{"formula": "Zn6S2SeTe3", "sg": "P3m1", "xc": "MACE-MPA-0 (machine-learned potential)", "bulk elastic modulus [GPa]": 47}